First-principles data

## orthorhombic Ti2RhGa (space group Cmmm, orthorhombic)
r2SCAN results
interband contribution to ε_2 at 3 eV: 15
interband contribution to ε_2 at 5 eV: 10

## orthorhombic BaLaInO4 (space group Pca2_1, orthorhombic)
r2SCAN results
absolute value of eQV_zz/h at the lanthanum nucleus: 69.9 MHz
highest NQR transition frequency for La: 14.0 MHz
main component V_zz of the EFG tensor at In: 6.35 ×10²¹ V/m²
EFG asymmetry parameter η at the In site: 0.23
absolute value of eQV_zz/h at the indium nucleus: 118 MHz
highest NQR transition frequency for In: 19.7 MHz

## triclinic MnSb2F12 (space group P-1, triclinic)
r2SCAN+U+rVV10 results
minimum Sb–F interatomic distance: 1.85 angstrom
minimum Mn–F interatomic distance: 2.11 angstrom

## orthorhombic Ba3AgAu3 (space group Imm2, orthorhombic)
r2SCAN results
formation energy from the elements: -0.68 eV atom⁻¹

## Ac2UNpN6 (space group Fm-3m)
r2SCAN results
energy above hull (E_hull): 43 meV/atom
cohesive energy E_c: 6.12 eV atom⁻¹
crystal density: 10.66 g/cm3
formation energy with SOC: -1.598 eV atom⁻¹

## orthorhombic Nd3NiGa10 (space group Pmmm, orthorhombic)
r2SCAN results
interband contribution to ε_2 at 0.5 eV: 37
interband contribution to ε_2 at 0.75 eV: 30
interband contribution to ε_2 at 1 eV: 32
interband contribution to ε_2 at 1.25 eV: 29
interband contribution to ε_2 at 1.5 eV: 28
interband contribution to ε_2 at 2 eV: 27

## orthorhombic AuGa (space group Cmcm, orthorhombic)
r2SCAN results
reflectance (λ = 450 nm): 61 %
reflectance (λ = 550 nm): 59 %
reflectance (λ = 633 nm): 56 %
reflectance (λ = 650 nm): 55 %

## rhombohedral Ca2SeAt2 (space group R-3m, rhombohedral)
r2SCAN+rVV10 results
main component V_zz of the EFG tensor at Ca: 0.015 ×10²¹ V/m²
EFG asymmetry parameter η at the Ca site: 0.00
absolute value of eQV_zz/h at the calcium nucleus: 0.015 MHz
highest NQR transition frequency for Ca: 0.003 MHz
main component V_zz of the EFG tensor at Se: -3.18 ×10²¹ V/m²
EFG asymmetry parameter η at the Se site: 0.00

## orthorhombic perovskite LaMnO3
r2SCAN+U results
bare plasma frequency ω_pl: 2.68 eV
v_F,rms: 5.64 ×10⁵ m/s
product of resistivity and mean free path: 41.1 ×10⁻¹⁶ Ω m²
lowest plasma frequency ω_p: 2.65 eV
maximum Drude plasma frequency: 2.69 eV
product of bulk resistivity and mean free path (ρ_0λ) along the optimal axis: 39.4 ×10⁻¹⁶ Ω m²

## orthorhombic ZnPt3O6 (space group Cmmm, orthorhombic)
r2SCAN results
elastic tensor component C44: 18.0 GPa
elastic tensor component C55: 70.6 GPa
elastic tensor component C66: 126 GPa

## tetragonal ZrPt6In (space group P4/mmm, tetragonal)
r2SCAN results
shear modulus G: 82.0 GPa
tensile modulus: 219 GPa
Poisson coefficient: 0.34
crystal density: 17.6 g/cm3
bulk modulus (K): 226 GPa
universal anisotropy factor A_U: 0.39

## Ti2V4As3N3 (space group C2/c)
r2SCAN results
magnetic moment: 0.00 Bohr magnetons per atom